low-density non-crystalline InGaZnO4 (mass density 5.53 g/cm³), In atom (bonded to 5 O at 2.09 to 2.13 Å), defect-free, quenched sample 2 / LAK on r2SCAN geometries (remark: such values missed their lab check, which had only other elements; a learned potential made the glass) / quadrupole coupling C_Q of ¹¹⁵In 197 MHz